compound, system, method, remark, result
"HfO2:Ce (Pca2₁, Ce on 3.12% of cation sites)", "stress-free, one quasi-random Hf31CeO64 cell, uniform polarization reversal through the tetragonal structure", r2SCAN+rVV10, -, transition-state cell volume normalized per cation site 33.36 Å3; calculated VBM–CBM gap (at the transition state) 2.7 eV
polar orthorhombic (Pca21) Hf0.5Zr0.5O2 with La on 12.5% of the cation sites and compensating vacancies on 3.12% of the O sites, "(001) film at +2% biaxial strain, one quasi-random Hf14Zr14La4O62 cell", r2SCAN+rVV10, the polar phase is strongly distorted, "volume per cation site 35.82 Å3; average anion off-centering along the polar direction, relative to the fluorite sites 0.194 Å; σ_in-plane, mean (+ tensile, − compressive) 6.6 GPa"
"La+Nb co-substituted ZrO2 with the tetragonal P42/nmc structure (cation-site fractions: 12.5% La, 12.5% Nb)", "stress-free, one quasi-random Zr24La4Nb4O64 cell", r2SCAN+rVV10, -, volume per cation site 34.99 Å3
Pbcn HfO2 with 12.5% Ta on the cation sublattice and 3.12% of the cation sites left vacant for charge compensation, "stress-free, one quasi-random Hf27Ta4O64 cell", r2SCAN+rVV10, -, volume per cation site 36.17 Å3
antipolar Pbca phase of HfO2 with 12.5% Ti substitution on the cation sublattice, "stress-free, one quasi-random Hf28Ti4O64 cell", r2SCAN+rVV10, -, volume per cation site 32.23 Å3
"gadolinium-doped zinc blende AlN, 16.7 at.% on the cation sublattice", "stress-free, one quasi-random Al40Gd8N48 cell", r2SCAN+rVV10, -, volume per cation site 23.07 Å3
polar orthorhombic (Pca21) Hf0.5Zr0.5O2 with Al on 6.25% of the cation sites and compensating vacancies on 1.56% of the O sites, "clamped to the polar phase's (111) plane at -1% biaxial strain, in its own lowest orientation, one quasi-random Hf15Zr15Al2O63 cell", r2SCAN+rVV10, -, "volume per cation site 32.89 Å3; σ_in-plane, mean (+ tensile, − compressive) -3.4 GPa"
"Pca2₁ Hf0.5Zr0.5O2 with 3.12% Mg on cation sites, compensated by vacancies on 1.56% of O sites", "(111) film at +2% biaxial strain, one quasi-random Zr16Hf15MgO63 cell, uniform polarization reversal with the polar and spacer layers swapping roles", r2SCAN+rVV10, another path to the same state is lower, transition-state cell volume normalized per cation site 35.83 Å3; calculated VBM–CBM gap (at the transition state) 4.3 eV